Computed values

With r2SCAN, we obtain for a neutral vacancy on the nitrogen sublattice in Ti3TaN in Pm-3m, #221 (40-atom cell) an average outward relaxation of the first-neighbor shell around the defect of 0.022 angstrom and a maximum host-atom displacement of 0.045 angstrom.

With optPBE-vdW, we obtain for a gold-on-copper substitution (6-fold site) in Ni3Cu3S8 in R-3m, #166 (1 in 6) an electronic density of states near the Fermi level (within about 0.4 eV) of 0.646 states/eV per atom.

Calculations on In4P3Sb in R3m, #160 with PBEsol yield an E_form of -0.1 eV per atom.

With PBEsol, we obtain for a neutral vacancy on the silicon sublattice (site 10 of 12) in GeSi3 in Pm, #6 (32-atom cell) an average outward relaxation of the first-neighbor shell around the defect of -0.117 angstrom and a maximum host-atom displacement of 0.419 angstrom.

Calculations on the (11-20) surface of Y2N in R-3m (8.7 Å film) with r2SCAN yield an electronic density of states near the Fermi level (within about 0.2 eV) of 0.920 states/eV per atom.

Calculations on Cr2MoVN4 in P-6m2 with MACE-MPA-0 (machine-learned potential) yield a lowest Γ-point phonon frequency excluding acoustic modes (imaginary reported as negative) of 122.3 cm-1.

With r2SCAN, we obtain for the CoNi3Al3(1 0 0) surface in Imm2, #44 (6.6 Å film) an average nearest-neighbor distance ⟨dNN⟩ of 2.413 angstrom, a slab thickness between the outermost nuclei of 5.667 angstrom and a minimum distance between any two atoms of 2.338 angstrom.

Calculations on the La2AgCu(1 1 0) surface in P4/mmm, #123 (10.5 Å film) with HISS (remark: doubtful: it includes the strain energy of another functional's geometry) yield a γ_surf of 0.8 J m-2.